First-principles data

We ran LDA on monoclinic (P21/c) ZrO2 with Be on 6.25% of the cation sites and compensating vacancies on 3.12% of the O sites (stress-free, one quasi-random Zr30Be2O62 cell) and found that its orientationally averaged static dielectric constant, clamped cell is 17.9, its minimum principal value of the static relative permittivity tensor at fixed strain is 15.4, its second-largest principal static permittivity at constant strain is 18.5 and its highest principal static k value at fixed strain is 19.9.